When Ni on Fe's site in bcc Fe (Im-3m) is calculated with PBEsol, the m_loc (solute) is 0.9 μ_B and the defect-induced magnetic moment change ΔM is 0.0 μ_B.

We ran PBEsol on Zn on Ni's site next to a vacancy of Ni in Ni (Fm-3m) (in the lowest form on its migration path) and found that its m_loc (solute) is -0.1 μ_B and its defect-induced magnetic moment change ΔM is -2.1 μ_B.